{"formula": "CdAl4As4S", "sg": "R3m, rhombohedral", "xc": "the study of doping limits (r²SCAN, against HSE06's band edges)", "EC − EF at the n-type doping limit [eV]": 0.56, "p-type Fermi-level pinning energy above the valence-band maximum [eV]": 0.46, "max(n-type doping limit below CBM, p-type doping limit above VBM) [eV]": 0.56}